Calculated properties

orthorhombic Ni3O5V [Pbcm] / r2SCAN+U / volume per atom 10.0 Å3/atom
triclinic Ca5P4V [P-1] / DFT-r2SCAN / volume per atom 25.2 Å3/atom
trigonal AuMg2Zr [P3] / DFT-r2SCAN / volume per atom 20.2 Å3/atom
orthorhombic GeO5Ru2 [Pmn2_1] / DFT-r2SCAN / volume per atom 10.2 Å3/atom
tetragonal Co2Cs3FeMgO8 [P-4] / DFT-HSE06 / volume per atom 19.4 Å3/atom
trigonal CCl2Rh2 [P-3m1] / DFT-r2SCAN / volume per atom 16.3 Å3/atom
rhombohedral In2SSb2 [R-3m] / rev-vdW-DF2 / volume per atom 36.7 Å3/atom
triclinic Fe2LiO4Rb [P1] / r2SCAN+U / volume per atom 15.0 Å3/atom
BaWC2 [Pnma] / r2SCAN+rVV10 / volume per atom 16.0 Å3/atom
orthorhombic FeIrV2 [Pccm] / DFT-r2SCAN / volume per atom 13.2 Å3/atom
triclinic Bi2NbSb [P-1] / r2SCAN+rVV10 / volume per atom 28.7 Å3/atom
Ni8Sn [I4/mmm] / DFT-r2SCAN / volume per atom 11.5 Å3/atom